DFT results

With transition-state theory on ωB97M-V//r²SCAN+rVV10, we obtain for the reaction O-H* + Hf(NMe2)4 → O-Hf(NMe2)3* + HNMe2 (Hf(NMe2)4 = tetrakis(dimethylamido)hafnium) at a full inhibitor layer of pyrrole (bound by pyrrole + OH* → C4H4N* + H2O; 3.3 per nm²), less one molecule per cell, on amorphous HfO2 with 6.7 OH per nm² (1.19 nm² cell, gas at 10 Pa) (remark: not checked against measurements; one patch of a glass that a learned potential made; the top may be a constrained point on the way into the layer; with estimated vibrations) a base-10 logarithm of the per-site net rate in s⁻¹ at 250 °C, assuming no competing reactions of 3.5 and a base-10 logarithm of the per-site net rate in s⁻¹ at 350 °C, assuming no competing reactions of 2.0.
With transition-state theory on HSE06-D3(BJ)//r²SCAN+rVV10, we obtain for the reaction O-[C4H12NSi]* + Mo(NMe2)4 → O-Mo(NMe2)3* + [C4H12NSi]NMe2 (Mo(NMe2)4 = tetrakis(dimethylamido)molybdenum) at a full inhibitor layer of bis(dimethylamino)dimethylsilane (bound by SiMe2(NMe2)2 + H* → SiC4H12N* + C2H7N; 2.1 per nm²) on amorphous SiO2 with 4.1 OH per nm² (1.45 nm² cell, gas at 10 Pa) (remark: not checked against measurements; from a constrained structure, not a true saddle; its electronic state is in doubt; one patch of a glass that a learned potential made; the slab has a lower form; with estimated vibrations) a base-10 logarithm of the per-site net rate in s⁻¹ at 150 °C, assuming no competing reactions of -35.7, a base-10 logarithm of the per-site net rate in s⁻¹ at 250 °C, assuming no competing reactions of -29.8 and a base-10 logarithm of the per-site net rate in s⁻¹ at 350 °C, assuming no competing reactions of -25.8.
With transition-state theory on r²SCAN+rVV10, we obtain for the reaction C2H6ClSi* → CH3* + CH3ClSi* at a full inhibitor layer of dichlorodimethylsilane (bound by SiMe2Cl2 → SiC2H6Cl* + Cl*; 1.7 per nm²) on bare TiN(100) (1.78 nm² cell) (remark: this method missed its lab check on layers' densities and losses; faster ways of decomposing weren't searched; the product can fall back, so it assumes a further step that takes 1 s; the products may lie far above their lowest places; with estimated vibrations) a base-10 logarithm of the per-site net rate in s⁻¹ at 150 °C, assuming no competing reactions of -14.8, a base-10 logarithm of the per-site net rate in s⁻¹ at 250 °C, assuming no competing reactions of -12.0, a base-10 logarithm of the per-site net rate in s⁻¹ at 350 °C, assuming no competing reactions of -10.1 and a base-10 logarithm of the per-site net rate in s⁻¹ at 450 °C, assuming no competing reactions of -8.8.
With transition-state theory on optB88-vdW//r²SCAN+rVV10, we obtain for the reaction Co(CO)3(NO) → Co(CO)2(NO)* + CO* at a full inhibitor layer of (dimethylamino)trimethylsilane (bound by SiMe3(NMe2) → SiC5H14N* + ½ H2; 1.9 per nm²) on Ru (0001), bare (1.57 nm² surface unit cell, gas-phase pressure of 10 Pa) (remark: not checked against measurements; from a constrained structure, not a true saddle; the inhibitors move aside, over an unknown barrier; the top may be a constrained point on the way into the layer; with estimated vibrations) a base-10 logarithm of the per-site net rate in s⁻¹ at 150 °C, assuming no competing reactions of -1.8, a base-10 logarithm of the per-site net rate in s⁻¹ at 250 °C, assuming no competing reactions of -1.9 and a base-10 logarithm of the per-site net rate in s⁻¹ at 350 °C, assuming no competing reactions of -1.9.
With transition-state theory on rev-vdW-DF2//r²SCAN+rVV10, we obtain for the reaction [C4H9S]* + Hf(NEtMe)4 → NEtMe* + [C4H9S]Hf(NEtMe)3 (Hf(NEtMe)4 = tetrakis(ethylmethylamido)hafnium) at a full inhibitor layer of butanethiol (bound by BuSH → C4H9S* + ½ H2; 6.1 per nm²) on W (110), bare (1.48 nm² surface unit cell, gas-phase pressure of 10 Pa) (remark: not checked against measurements; an inhibitor lifts off the surface, over an unknown barrier; from a constrained structure, not a true saddle; the final products' energy is unknown; with estimated vibrations) a base-10 logarithm of the per-site net rate in s⁻¹ at 150 °C, assuming no competing reactions of -116.4, a base-10 logarithm of the per-site net rate in s⁻¹ at 250 °C, assuming no competing reactions of -95.6 and a base-10 logarithm of the per-site net rate in s⁻¹ at 350 °C, assuming no competing reactions of -81.4.
Calculations on the reaction Ru(tmm)(CO)3 → Ru(tmm)(CO)2* + CO* (Ru(tmm)(CO)3 = tricarbonyl(trimethylenemethane)ruthenium) at a full inhibitor layer of hexanethiol (bound by HexSH → C6H13S* + ½ H2; 6.1 per nm²) on bare Cu(111) (1.48 nm² cell, gas at 10 Pa) with transition-state theory on rev-vdW-DF2//r²SCAN+rVV10 (remark: not checked against measurements; a surface atom is drawn up, over an unknown barrier; from a constrained structure, not a true saddle; the final products' energy is unknown; with estimated vibrations) yield a base-10 logarithm of the per-site net rate in s⁻¹ at 150 °C, assuming no competing reactions of -103.9, a base-10 logarithm of the per-site net rate in s⁻¹ at 250 °C, assuming no competing reactions of -84.3 and a base-10 logarithm of the per-site net rate in s⁻¹ at 350 °C, assuming no competing reactions of -70.9.